formula; space group; system; method; remark; formation energy [eV]
ordered MoS0.5Se1.5; P3m1; S(i) (q = 0), supercell size: 24 atoms, reference: pure elements; r2SCAN+D3(BJ); -; 2.32
TiTa2NbC4; R3m; neutral Ti vacancy, 32-atom cell, from the pure elements; DFT-r2SCAN; -; 6.41
W4GeSi7; Amm2; neutral H interstitial, 36-atom cell, from the pure elements; DFT-PBEsol; -; 1.28
GeSb2Se2Te2; R3m; neutral Sb interstitial, 28-atom cell, from the pure elements; PET-OMat-S (machine-learned potential); doubtful: it includes the strain energy of another functional's geometry; 1.37
NbWSe4; P-6m2; W(Nb) (q = 0), supercell size: 24 atoms, reference: pure elements; PET-OMAD-S (machine-learned potential); doubtful: it includes the strain energy of another functional's geometry; 0.84
Cd2AsP3; C2; neutral P vacancy (next to 2 P), 24-atom cell, from the pure elements; DFT (LDA); doubtful: it includes the strain energy of another functional's geometry; 2.14
ScAuGe; P6_3mc; Sc(Ge) (q = 0), supercell size: 36 atoms, reference: pure elements; DFT-PBEsol; -; 1.97
CoBi; P6_3/mmc; V(Bi) (q = 0), 32-atom supercell, Co-rich conditions; DFT-r2SCAN; -; 3.47
BiSb3Te6; Cm; neutral Sb vacancy (site 2 of 3), 30-atom cell, from the pure elements; PET-OMat-S (machine-learned potential); doubtful: it includes the strain energy of another functional's geometry; 0.84
ordered InTe0.25Se0.5S0.25; P3m1; Se(Te) (q = 0) (site 2 of 2), supercell size: 48 atoms, reference: pure elements; PBE+D3(BJ); -; -0.58
SrCaTi2O6; I-42m; neutral Li interstitial, 40-atom cell, from the pure elements; DFT-PBE; doubtful: it includes the strain energy of another functional's geometry; 1.29
ordered LuAl0.5Ga0.5B4; Amm2; V(Lu) (q = 0), supercell size: 24 atoms, reference: pure elements; DFT-PBEsol; -; 4.19